First-principles data

Compound  Space group  Theory  Result
thallium gallium uranium chloride TlGaUCl₆  P-31c, #163  r2SCAN+U  valence band effective density of states N_v at room temperature 2.1e+19 cm⁻³; valence-band separation E_v1 − E_v2 within the VBM spin channel 0.02 eV; energy separation between the spin-up and spin-down valence-band maxima 0.59 eV
barium palladium germanide Ba₂PdGe₆  P-3m1, #164  r²SCAN  d_NN(Pd–Ge) 2.56 Å; d_NN(Ba–Ge) 3.48 Å
Cu3Si  I4/mmm  r²SCAN  single-crystal elastic constant C11 219 GPa; single-crystal elastic constant C12 133 GPa; single-crystal elastic constant C13 133 GPa; single-crystal elastic constant C33 220 GPa; single-crystal elastic constant C44 85.3 GPa; single-crystal elastic constant C66 84.2 GPa
hafnium selenide Hf₅Se₄  I4/m, #87  r²SCAN  single-crystal elastic constant C11 136 GPa; single-crystal elastic constant C12 61.5 GPa; single-crystal elastic constant C13 73.5 GPa; single-crystal elastic constant C33 174 GPa; single-crystal elastic constant C44 69.9 GPa; single-crystal elastic constant C66 47.1 GPa
rubidium chromium fluoride Rb₆CrF₁₂  P-1, #2  r²SCAN  mean atoms-in-molecules (AIM) charge on Rb 0.91 e; mean atoms-in-molecules (AIM) charge on Cr 2.31 e; mean atoms-in-molecules (AIM) charge on F -0.65 e
intermetallic BaPtBi  Imma, #74  r2SCAN+rVV10  abs. cross section per particle volume (small sphere in water, 400–700 nm) 18 μm²/μm³; abs. cross section per particle volume (small sphere in water, 700–1350 nm) 5.6 μm²/μm³
ordered TiFePtGa₀.₅Al₀.₅  P-4m2, #115  r²SCAN  ω_p 2.93 eV; r.m.s. Fermi speed 3.78 ×10⁵ m/s; electrical resistivity times electron MFP 22.4 ×10⁻¹⁶ Ω m²; minimum plasma frequency 2.89 eV; maximum plasma energy ħω_p 3.01 eV; product of resistivity and electron mean free path along the most favourable axis 21.5 ×10⁻¹⁶ Ω m²
intermetallic Ti₅AuIn₄  P4/mmm, #123  r²SCAN  bulk elastic modulus 106 GPa
PbPd(IO₃)₄  P1, #1  r²SCAN  bulk/shear modulus ratio 1.49; longitudinal wave speed c_L 2.94 km s⁻¹; transverse sound velocity 1.75 km s⁻¹; average sound velocity 1.94 km s⁻¹; Debye temp. 228 K; minimum lattice thermal conductivity κ_min 0.56 W/(m·K)
Y₆CuSe₃S₂  C2/m, #12  r²SCAN  bulk resistivity times mean free path along the axis where the product is largest 36.8 ×10⁻¹⁶ Ω m²
Sr2MgAu3Sn4  P-4m2  r²SCAN  mean atoms-in-molecules (AIM) charge on Sr 1.44 e; mean atoms-in-molecules (AIM) charge on Mg 1.52 e; mean atoms-in-molecules (AIM) charge on Au -1.16 e; mean atoms-in-molecules (AIM) charge on Sn -0.23 e
ordered Ta₀.₅Nb₀.₅Au  Pmma, #51  r²SCAN  N(E_F) with SOC 0.65 per eV per atom